HSE06 on r2SCAN geometries gives InGaZnO4 (space group R3m) doped with 3.1×10²¹ cm⁻³ Si on 25% of the Ga sites (crystal with separate Ga and Zn layers, neutral dopants in a periodic supercell, undoped r2SCAN lattice parameters, without SOC) (remark: not checked against measurements) a free-electron count per dopant of 1 and a calculated undoped host band gap of 2.996 eV. DFT (r2SCAN) gives InGaZnO4 (space group R3m) doped with 1.4×10²¹ cm⁻³ Si on 11.1% of the In sites (crystal with separate Ga and Zn layers, neutral dopants in a periodic supercell, undoped r2SCAN lattice parameters, without SOC) (remark: not checked against measurements) a free-electron count per dopant of 1. LAK on r2SCAN geometries predicts that heavily tellurium-doped 3C-SiC (F-43m, doping concentration 1.5×10²¹ cm⁻³, 3.12% C-site substitution) (neutral dopants arranged periodically, fixed undoped r2SCAN cell, without spin-orbit interaction) (remark: not checked against measurements) has a free-electron count per dopant of 2. HSE06 on r2SCAN geometries gives GaN (P63mc) with Si on 2.08% of the Ga sites (9.2×10²⁰ cm⁻³) (periodic array of neutral dopants, at the undoped r2SCAN lattice, no spin-orbit coupling) (remark: not checked against measurements) a free-electron count per dopant of 1 and a calculated undoped host band gap of 3.197 eV.